DFT results

film of R3m NiS(02-21) on Pnma GeS(100) by r²SCAN+rVV10 (remark: this method failed a lab check: work of separation) => ideal work of separation 0.559 J/m2
film of Pm-3m Ti3AlC(100) on Pnma CoB(110) by r²SCAN+rVV10 => ideal work of separation 4.76 J/m2, closest atomic contact across the interface 1.57 Å, contact potential difference Φ(Ti3AlC) − Φ(CoB) -0.892 eV
R-3m Bi3Se4(0001) on P63/mmc MoSe2(0001) by r²SCAN+rVV10 (remark: this method failed a lab check: work of separation) => ideal work of separation 0.259 J/m2
F-43m BN(110)/R-3m YOF(0001) interface by r²SCAN+rVV10 with HSE06 band edges => VBO (BN − YOF) 1.04 eV, CBO (BN − YOF) 0.174 eV
film of I4/mcm Ta2Si(112) on R-3m GeSb2Te4(0001) by r²SCAN+rVV10 (remark: this method failed a lab check: work of separation) => ideal work of separation 2.07 J/m2
P6/mmm LaGa2(10-11) on I-42d CuAlTe2(110) by r²SCAN+rVV10 (remark: this method failed a lab check: work of separation) => ideal work of separation 1.20 J/m2
amorphous Si0.6Ba0.4O1.6 on GaN by r²SCAN with hybrid band edges (remark: a learned potential made the glass) => valence band discontinuity (barrier for holes from GaN into Si0.6Ba0.4O1.6) 1.68 eV
film of P-4m2 HgCdTe2(001) [zincblende (100)] on I-42m Cu2CdSnTe4(001) by r²SCAN+rVV10 => ideal work of separation 0.602 J/m2, closest atomic contact across the interface 2.55 Å, dipole-induced potential shift at the interface 0.237 eV